| compound | symmetry | case | method | result |
|---|---|---|---|---|
| NbW7 | P4/mmm | uniaxial strain ∥ [110]: +2.4% | DFT-r2SCAN | unit-cell parameter a 4.542 Å; c-axis length 6.321 Å; crystal density 17.57 g cm⁻³; mean NN distance 2.763 Å; minimum first-shell coordination distance d_min of W 2.760 Å; first-shell W bond distance (max.) 2.774 Å |
| Sc2CuC2 | C2/m | - | DFT-r2SCAN | unit-cell parameter a 10.33 Å; lattice parameter b 4.679 Å; c-axis length 6.572 Å; crystal density 4.278 g cm⁻³; mean NN distance 2.036 Å; β (conventional cell) 119.8 ° |
| NaInAs | C2/m | - | DFT-PBEsol | unit-cell parameter a 10.88 Å; lattice parameter b 4.113 Å; c-axis length 7.621 Å; crystal density 4.792 g cm⁻³; mean NN distance 2.805 Å; β (conventional cell) 120.1 ° |
| C7H10O5 | P21 | at 6 GPa | r²SCAN+D3(BJ) | unit-cell parameter a 4.686 Å; lattice parameter b 7.329 Å; c-axis length 9.018 Å; crystal density 1.873 g cm⁻³; mean NN distance 1.139 Å; minimum first-shell coordination distance d_min of O 0.990 Å |
| FeRu4In5 | P4/mmm | at 7.5 GPa | DFT-PBEsol | unit-cell parameter a 3.153 Å; c-axis length 15.52 Å; crystal density 11.13 g cm⁻³; mean NN distance 2.708 Å; minimum first-shell coordination distance d_min of In 2.686 Å; first-shell In bond distance (max.) 3.153 Å |
| Zr2TaMn3 | P4/mmm | uniaxial strain ∥ [001]: +0.8% | DFT-PBEsol | unit-cell parameter a 3.090 Å; c-axis length 9.426 Å; crystal density 9.747 g cm⁻³; mean NN distance 2.667 Å; minimum first-shell coordination distance d_min of Zr 2.704 Å; first-shell Zr bond distance (max.) 2.742 Å |
| MnFe5GeGa | Amm2 | uniaxial strain ∥ [010]: +1% | DFT-PBEsol | unit-cell parameter a 4.087 Å; lattice parameter b 5.131 Å; c-axis length 8.754 Å; crystal density 8.621 g cm⁻³; mean NN distance 2.458 Å; minimum first-shell coordination distance d_min of Fe 2.427 Å |
| InMnVF6 | P312 | uniaxial strain ∥ [11-20]: -1.2% | DFT-r2SCAN | unit-cell parameter a 5.525 Å; c-axis length 5.731 Å; crystal density 3.709 g cm⁻³; mean NN distance 2.051 Å; minimum first-shell coordination distance d_min of V 1.932 Å; first-shell V bond distance (max.) 1.980 Å |